Ta→Al substitution (Ta in place of Al) at the Σ3 (112)[1-10] symmetric tilt GB in CsCl-structure IrAl, one impurity atom per 0.88 nm²
functional: DFT (PBEsol)
remark: not checked against measurements
Rice-Wang change in the work of separation per solute atom (negative if embrittling) (solute left where the cleavage finds it): 0.32 eV

bare rutile SnO2(110), ordered monolayer of the amine C18H39N (R-NH2 → RNH2*, R = octadecyl), 3.11 molecules per nm², 2 per cell
functional: rev-vdW-DF2
remark: sensitive to the slab's thickness
number of gauche bonds in the tails: 0 per cell
mean number of bonds to the surface: 1 per molecule
mean bond length from the molecule's N to the surface's Sn: 2.30 Å

o-HfO2 (space group Pca2_1), pair made of Al at the Hf position and a H interstitial, charge -1, spin 1/2, about C1 symmetry, nucleus: Al with 6 O at 1.87 to 2.04 Å, part of the defect, 3.9 Å from the atom with the most spin
functional: r2SCAN on HSE06 geometries
remark: this charge is never the stable one; the electron may be partly the host's own; the isotropic part lacks core polarization
isotropic ²⁷Al hyperfine coupling a: 0.93 MHz
axial ²⁷Al hyperfine coupling b (A∥ = a + 2b): 0.34 MHz

gaseous In(NH2)(NHtBu)2, name: amidobis(tert-butylamido)indium
functional: G0W0@ωB97X-D3(BJ)//ωB97X-D3(BJ)
remark: not checked against measurements
binding energy of occupied level 20 (counted from the highest, with levels of like energy grouped): 23.5 eV
binding energy of occupied level 21 (counted from the highest, with levels of like energy grouped): 23.8 eV
binding energy of occupied level 22 (counted from the highest, with levels of like energy grouped): 24.3 eV
binding energy of occupied level 23 (counted from the highest, with levels of like energy grouped): 25.8 eV
binding energy of occupied level 24 (counted from the highest, with levels of like energy grouped): 26.9 eV

amorphous In-Zn oxide (In:Zn = 1:2), In atom (with a share of the trapped electrons; neighbours O at 2.18, 2.21, 2.22 and 2.35 Å; nearest metal Zn at 2.65 Å; 1.7 Å from the defect) at an O vacancy (charge 0; the missing O was bonded to 2 In and 2 Zn; nearest metals In at 1.7 Å, Zn at 2.1 Å, Zn at 2.4 Å, In at 2.6 Å and Zn at 3.2 Å)
functional: r2SCAN meta-GGA
remark: such values missed their lab check, which had only other elements; a learned potential made the glass; it may ionize in a larger cell
quadrupole coupling C_Q of ¹¹⁵In: -115 MHz
field-gradient asymmetry η: 0.70

OH-terminated 4H-SiC(0001) (one OH per surface Si atom), band of the Si-O stretch of OH bonded to Si (mixed with the motion of the slab's own bonds; bend of OH bonded to Si; 7 modes per cell) at the reacting site after the step O-H* + MoO2Cl2 → O-MoO2Cl* + HCl, slab model with a cell area of 1.0 nm²
functional: DFT (PBEsol)
remark: an idealized termination; the product may have lower forms
harmonic wavenumber (intensity-weighted mean): 863 cm-1

α-cristobalite SiO2(101) surface with 4.9 single silanol groups per nm², band of the Ge-O stretch of OH bonded to Ge (mixed with the Ge-O stretch of O bonded to Ge and Hf; the higher in wavenumber of 2 such; one mode per cell) at the reacting site after the step Ge-O-H* + Hf(NMe2)4 → Ge-O-Hf(NMe2)3* + HNMe2 (earlier: GeCl4 binds at O-H and loses Cl as HCl, then H2O replaces the grafted group's Cl with OH, releasing HCl (three times)), slab model with a cell area of 1.6 nm²
functional: rev-vdW-DF2
remark: not checked against measurements; the product may have lower forms
infrared intensity (per cell, field normal to the surface): 30 km/mol

Si, pair made of substitutional Pt and substitutional S, lowest-energy configuration for each charge state
functional: HSE06 hybrid DFT
change in formation energy at a hydrostatic volume change of -1.5% (charge +2, Fermi level at the valence band top): -34 meV
change in formation energy at a hydrostatic volume change of +1.5% (charge +2, Fermi level at the valence band top): 31 meV
change in formation energy at -2% biaxial strain in the (001) plane in the most favourable orientation (charge +2, Fermi level at the valence band top): 74 meV
change in formation energy at +2% biaxial strain in the (001) plane in the most favourable orientation (charge +2, Fermi level at the valence band top): 340 meV
change in formation energy at -1% strain under uniaxial stress along [110] in the most favourable orientation (charge +2, Fermi level at the valence band top): 65 meV
change in formation energy at +1% strain under uniaxial stress along [110] in the most favourable orientation (charge +2, Fermi level at the valence band top): 21 meV

amorphous In-Ga-Zn oxide (In:Ga:Zn = 2:2:1), O atom (neighbours Zn at 1.94 Å (which has 4 O), Zn at 1.97 Å (5 O), In at 2.04 Å (6 O)), defect-free, quenched sample 8, 1 eV broadening, energy scale calibrated to ZnO's measured peak
functional: r2SCAN with a full core hole
remark: such values missed their lab check; a learned potential made the glass
onset of the O K-edge absorption (where the cross-section reaches 0.25 Mb): 531.15 eV
centroid of the O K-edge absorption (over 528 to 548 eV): 538.68 eV
peak energy of the O K-edge absorption (1st of 6 peaks): 533.6 eV
peak energy of the O K-edge absorption (2nd of 6 peaks): 535.7 eV
peak energy of the O K-edge absorption (3rd of 6 peaks): 538.0 eV
peak energy of the O K-edge absorption (4th of 6 peaks): 539.5 eV

bare Ru(0001), ordered monolayer of the carboxylic acid C7HF5O2 (R-COOH → RCOO* + ½ H2, R = pentafluorophenyl)
functional: r2SCAN+rVV10 on rev-vdW-DF2 geometries
remark: not checked against measurements; a small difference, which magnifies errors
reaction energy per added molecule (on going from 2.65 to 3.17 per nm², negative if favourable): -2.7 eV
reaction energy per added molecule (on going from 3.17 to 3.97 per nm², negative if favourable): -2.4 eV

elementary step SiH3CH3* → SiH2CH3* + H* on the Si termination of TaSi2(10-12) at 6.5 nm⁻² I precoverage, periodic surface cell of 1.53 square nanometres
functional: harmonic transition-state theory on optB88-vdW//rev-vdW-DF2
remark: the same calculation in rev-vdW-DF2 missed its lab check on clean surfaces' barriers; an adsorbed state may be short-lived; the surface itself rearranges; the barrier may be far too high, as the path may not begin at the reactant's lowest pose; the layer rearranges into a higher form than its reference, and a lower one may exist; the search may have missed a lower arrangement of the layer; the barrier may be far too high, as the top wasn't joined to the reactant; getting through the layer probably has a higher barrier; no saddle, as the path falls straight to the products
log10 of the backward rate constant in s⁻¹ (300 °C, per site at unit coverages): 6.9

amorphous ternary oxide containing indium and zinc in a mole ratio of 1 to 3, O atom (bonded to 2 In and 2 Zn; 3.87 Å from the defect) at interstitial H (charge +1; as a hydroxyl; nearest metals Zn at 2.2 Å, Zn at 2.5 Å, In at 2.7 Å, In at 2.8 Å and Zn at 2.8 Å)
functional: HSE06 on r2SCAN geometries
remark: such values missed their lab check; a learned potential made the glass
quadrupole coupling C_Q of ¹⁷O: 3.71 MHz

the gas-phase ligand exchange Co(CH2CHCH2)(CO)3 + AlI3 → CoI(CO)3 + Al(CH2CHCH2)I2
functional: PW6B95-D3(BJ)//ωB97X-D3(BJ)
remark: not checked against measurements
reaction enthalpy at 298 K: 22.5 kJ/mol

non-crystalline InGaZnO4, reaction In-O + NH3 → In-NH2 + H-O of one molecule with one In-O bond, indium–oxygen bond of 2.13 Å taken as representative, attacked indium with 5 O neighbours, leaving oxygen bonded to 1 Ga, 2 Zn and 1 In at 110°, 114° and 116° to the bond
functional: rev-vdW-DF2 on r2SCAN+rVV10 geometries
remark: the same calculation in r2SCAN+rVV10 missed its lab check on reaction energies; a learned potential made the glass; other bonds change too; the search is unsure in glasses with a metal
reaction energy (from the free gas and the empty glass, negative if favourable): 1.64 eV

AlN(0001)-(2×2):H with N adatoms, reaction H(g) + H* → H2(g) (abstraction by a radical) at a surface N adatom, 1.00 nm² simulation cell
functional: rev-vdW-DF2//r2SCAN+rVV10
remark: r2SCAN+rVV10 missed its lab check on barriers
activation barrier (from the adsorbed state): 0.35 eV
transition-state energy (relative to the separated reactants): 0.30 eV
reverse barrier (from the adsorbed products): 0.04 eV
overall barrier (largest rise from any state to a later one, desorption included): 0.37 eV

GaN, pair made of Li at the Ga position and a H interstitial, lowest-energy configuration for each charge state
functional: HSE06 hybrid DFT
remark: not checked against measurements
relaxation volume (charge -1, Fermi level at the valence band top): 3.7 Å³
relaxation volume (charge -1, Fermi level at the conduction band bottom): -2.4 Å³
slope of the formation energy with tensile biaxial strain in the (001) plane (charge -1, Fermi level at the valence band top): -43 meV/%
slope of the formation energy with tensile strain under uniaxial stress along [100] (charge -1, Fermi level at the valence band top): -15 meV/%